DFT results

- thermal ALD of Ru on Ru(0001) from [RuCl2(CO)3]2, then H2, doses: 10 Pa for 2 s then 100 Pa for 10 s, with 5 s purges: a mean-field microkinetic model on optB88-vdW//rev-vdW-DF2 (worse than guessing on published processes) (remark: this model missed its lab check; the model has no sink for the precursor's carbon, so any that stays limits growth; no growth of Ru; that may be false, as this functional puts deposition too far uphill) net Ru growth per cycle at 100 °C 0.049 atoms/nm²